Compound & Symmetry & System & Functional & Result \\
\hline
BaSn2 & P-3m1, No. 164 & - & DFT (LDA) & net moment 0.0 μB per atom \\
EuRh3B2H2 & Cmmm, No. 65 & - & DFT-r2SCAN & energy of formation -0.4 eV per atom \\
Nb3O7 & I-4m2, No. 119 & - & DFT-r2SCAN & calculated band gap 0.0 eV \\
Ag2BaO2 & I41/amd, No. 141 & - & DFT-PBE & volume 19 Å³ per atom \\
MgAuIn & F-43m & - & DFT-r2SCAN & net moment 0.0 μB per atom \\
MnNbO4 & P-1, No. 2 & double counting: following, kelvin: 600 & PBEsol+DMFT at 600 K, paramagnetic & paramagnet's gap by DMFT 1.6 eV; paramagnet's largest lasting local moment along one axis by DMFT 3.9 μB; largest instantaneous local moment along one axis by DMFT 3.96 μB \\
SeO2 (selenium dioxide) & Pm, No. 6 & - & r²SCAN+rVV10 & calculated least direct gap 3.58 eV \\
CsSiCl3 & R3m, No. 160 & - & r²SCAN+rVV10 & volume 31 Å³ per atom \\
RbTl2IBr2 & P-3m1 & - & r²SCAN+rVV10 & density 5.50 g/cm³; energy above competing phases 23 meV/atom; cohesive energy 2.86 eV/atom \\
AuIF8 & P-1, No. 2 & - & r²SCAN+D4 & net moment 0.0 μB per atom \\
Ti2ZnGa & P4/mmm & - & DFT-r2SCAN & largest atomic moment 0.87 μB; magnetisation 0.00 T; size of the spin polarisation at Fermi level 0.0 %; lead of parallel spins over the best other order -19 meV per magnetic atom \\
Nd(OH)2Cl & P21/m & - & DFT-r2SCAN & density 4.66 g/cm³; energy above competing phases -55 meV/atom \\